## WReS$_{2}$Se$_{2}$ in R3m, No. 160
PET-OMAD-S (machine-learned potential) results
remark: doubtful: it includes the strain energy of another functional's geometry
formation energy: -0.49 eV per atom

## As3Ga2AlN6 in Cm
PBE results
formation energy: -0.19 eV per atom

## Bi$_{3}$Sb$_{2}$Te$_{5}$ in R-3m, No. 166, at 4.5 gigapascals
PBEsol results
volume: 28.6 Å³ per atom

## CsKMoF$_{6}$ in F-43m, No. 216
r2SCAN results
density of states within about 0.2 eV of the Fermi level: 0.821 states/eV per atom
spin polarisation near the Fermi level: 100 %
largest spin moment on one atom: 1.728 μB

## Ga$_{4}$AlPAs$_{4}$ in Cm, No. 8, +2.25% biaxial strain parallel to (001)
PBEsol results
hole mass (harmonic mean over directions): 0.104 m_e
energy relative to the unstrained cell: 9.193 meV/atom
mean in-plane stress, positive in tension: 2.875 GPa

## ZrSn$_{3}$S$_{8}$ in R-3m, No. 166, +0.75% biaxial strain parallel to (0001)
HSE06@PBE results
theoretical band gap: 1.55 eV

## Co$_{2}$AuGe$_{2}$ in Pmma, No. 51
PBE results
lattice constant a: 5.215 Å
lattice constant b: 3.853 Å
lattice constant c: 7.229 Å

## TiSi$_{3}$O$_{8}$ in C2/m, No. 12, in the TiGe$_{3}$O$_{8}$ lattice
PBE results
lowest optical phonon at the zone centre (negative if imaginary): -204.0 cm⁻¹
mean electronic relative permittivity: 4.987